Computed values

Crystal; Space group; System; measured; Theory; Remark; Result
(010) TlSbO4 surface; Cmmm, orthorhombic; 10.8-Å-thick slab; -; r²SCAN; -; electron affinity (EA) 6.95 eV
MgNi2Al; Fm-3m; (110) surface, 4.1 Å film; -; BLYP; -; vacuum work function 3.45 eV
GeS; -; N substituting for S in a sheet, 6.25% N; -; HSE06; doubtful: a missing or small moment may come from starting with too little spin, or none; "calculated maximum bandgap in the neighbourhood of the Fermi energy 2.457 eV; calculated HOMO-LUMO energy gap ΔE_HL 0.000 eV"
WMoS4; Cm, monoclinic; 2D sheet, 2 layers thick; -; LDA; doubtful; electron affinity (EA) 4.45 eV
Cr3Pt5; Cmmm; -; -; PBEsol; doubtful; "longitudinal sound speed in the polycrystalline material 4.994 km s⁻¹; aggregate shear-wave velocity V_S 2.813 km s⁻¹; Debye temperature from elastic wave velocities 386.4 K"
calcium nitride; P-3m1, trigonal; -; Ca3N2 (hexagonal): formation enthalpy = -432 kJ/mol, or -0.895 eV/atom; r2SCAN+rVV10; -; formation energy -0.92 eV/atom
(10-10) VIr3 surface; P63/mmc, hexagonal; 9.4-Å-thick slab; -; HSE12s; -; mean density of states in a window of roughly ±0.2 eV centred on E_F 0.513 states/eV per atom
Sc2AsSe; -; thin film exposing the (11-20) face, film thickness ~10 Å, {110}-oriented with respect to the parent cubic axes, Bi in place of the outermost Sc; -; PBEsol; -; "mean nearest-neighbor separation 2.684 angstrom; thickness d from the bottommost to the topmost atom 8.967 angstrom; distance from a substituent to the closest unsubstituted atom of the slab 2.729 angstrom"
(001) potassium trichloride surface; P-1, triclinic; 7.6-Å-thick slab; -; evGW0@r2SCAN; -; calculated band gap E_g 7.51 eV
LaTa2N4; Cmcm, orthorhombic; neutral vacant tantalum site, 42-site supercell, all Δμ = 0 relative to the elemental phases; -; PBEsol; -; formation enthalpy 5.45 eV
Cu2HfSe3; P21/m; sheet, 1 layer; -; rVV10; -; m_e* 0.26 m_e
TaW2MoS8; Cm, monoclinic; substitutional arsenic on the sulfur site (site 1 of 8), sublattice concentration 1/32; -; HSE06+D3(BJ); doubtful: it includes the strain energy of another functional's geometry; substitution energy 2.33 eV
(110) CrAl surface; Imma, orthorhombic; 6.1-Å-thick slab; -; PBEsol+SOC; doubtful; surface energy σ 2.48 J m-2
Sc3Ga2Al3P8; Cmm2, orthorhombic; neutral vacant scandium site (site 2 of 2), 32-site supercell, all Δμ = 0 relative to the elemental phases; -; PBEsol; doubtful: the cell, or its vacuum, may be too small for this result; formation enthalpy 4.40 eV
Si2CN4; Aea2, orthorhombic; substitutional germanium on the carbon site, sublattice concentration 1/4; -; LDA; doubtful: it includes the strain energy of another functional's geometry; substitution energy 2.39 eV
gallium monochloride; C2/m, monoclinic; 2D sheet, 2 layers thick; -; MS0; -; electron affinity (EA) 3.76 eV